DFT (r2SCAN) predicts that Fe2 Si3 in P-4c2, no. 116 has a volumetric mass density of 5.56 g/cc and a cohesive energy Ec of 4.84 eV/atom.